[r2SCAN] tetragonal NiPdLaSb₂ (P4/nmm), (100) facet, film thickness 4.6 Å: density of states within about 0.2 eV of the Fermi level = 0.518 states/eV per atom
[rVV10] monoclinic ordered HfTaSeTe₀.₅S₂.₅ (Cm): formation energy = -1.15 eV/atom